Calculated properties

CaMo₂O₄ (space group Fd-3m, No. 227) (temperature: 300 K) was studied in r2SCAN+U, where its phonon frequency at which cumulative κ_lat reaches 50% of the total equals 67 cm-1 and its phonon frequency at which cumulative κ_lat reaches 90% of the total equals 171 cm-1.
L12 Fe₃Ga (temperature: 600 K) was studied in DFT (r2SCAN), where its phonon frequency at which cumulative κ_lat reaches 50% of the total equals 151 cm-1 and its phonon frequency at which cumulative κ_lat reaches 90% of the total equals 232 cm-1.